At the r2SCAN meta-GGA level, the (112̄0) facet of NbZrN₂ [P6̄m2, no. 187] (film 4.6 angstroms in thickness) (remark: doubtful: it includes the strain energy of another functional's geometry) shows a surface energy of 2.55 J/m2.
At the r2SCAN meta-GGA level, the Sb_{Cd} defect (4-fold site) in Cd₂AsBr [P3m1, no. 156] (1 of 18 replaced) (remark: doubtful: the moment doesn't fit the electron count, so bands are partly filled on this k-mesh) shows a calculated widest gap near the Fermi level of 0.417 eV and a calculated gap between filled and empty levels of 0.000 eV.
At the PBE+D3(BJ) level, the neutral v_{Sn} defect (next to 3 Se and 3 Te) in Sn₂S₂SeTe [P3m1, no. 156] (-0.75% biaxial strain in the (0001) plane of the ordered structure, 24-atom supercell) shows a mean outward shift of the defect site's first shell of neighbours of -0.254 Å and a largest shift of a host atom of 0.658 Å.
According to DFT (PBEsol), the (110) surface of Lu2Si2O7 [C2/m] (10.6 Å film) has a surface energy of 1.06 J/m2.